First-principles data

Within MACE-MPA-0 (machine-learned potential), orthorhombic Mn$_2$Fe$_3$In$_3$ [Pmmm] is found to have a lowest zone-center optical phonon frequency (negative if imaginary) of 84.62 cm-1.